When the unimolecular decomposition of PbS2(g) to PbS(g) and S(g) is calculated with r²SCAN-D4//ωB97X-D3(BJ) (remark: not checked against measurements), the bond dissociation energy at 0 K is 1.92 eV.
We ran CCSD(T)//ωB97X-D3(BJ) on the gas-phase dissociation GaMe(NH3) → GaMe + NH3 (remark: not checked against measurements) and found that its bond dissociation energy at 0 K is 0.29 eV.